{"formula": "2H-MoS2 (P63/mmc) with Tc on 4.17% of the Mo sites (7.7×10²⁰ cm⁻³)", "case": "bulk layered crystal, periodic array of neutral dopants, at the undoped r2SCAN+rVV10 lattice, site symmetry mm2, no spin-orbit coupling", "xc": "r²SCAN on r²SCAN+rVV10 geometries", "remark": "not checked against measurements; another form is close in energy, and other methods may prefer it", "magnetic moment per dopant [μB]": 0.99, "magnetic moment on Tc [μB]": 0.46, "magnetic moment on Tc's neighbors [μB]": 0.09}